Computed values

* Ga7P5As2 (R3m, no. 160): SevenNet-l3i5+D3(BJ) (machine-learned potential) GH 35.67 GPa, VRH Young's modulus 92.15 GPa, elastic tensor component C11 129.6 GPa, elastic tensor component C12 51.32 GPa, elastic tensor component C13 40.95 GPa, elastic tensor component C33 138.3 GPa
* Ba2N2H (C2/c, no. 15): SevenNet-0 (machine-learned potential) GH 12.42 GPa, VRH Young's modulus 33.35 GPa, Hill-averaged Poisson ratio 0.343, polycrystalline longitudinal elastic wave velocity vl 3.358 km s⁻¹, polycrystalline shear wave velocity 1.642 km s⁻¹, Debye temperature (elastic) 196.3 K
* KHfO3 (potassium hafnium oxide) (C2/m, no. 12): GGA-PBEsol GH 46.97 GPa, VRH Young's modulus 123.3 GPa, Hill-averaged Poisson ratio 0.313, polycrystalline longitudinal elastic wave velocity vl 5.240 km s⁻¹, polycrystalline shear wave velocity 2.735 km s⁻¹
* Ca-Ti-Pt-Al compound CaTiPt2Al (I-4m2, no. 119): PET-MAD-S 1.6 (machine-learned potential) GH 37.60 GPa, VRH Young's modulus 100.8 GPa, elastic tensor component C11 132.9 GPa, elastic tensor component C12 85.50 GPa, elastic tensor component C13 87.06 GPa, elastic tensor component C33 171.6 GPa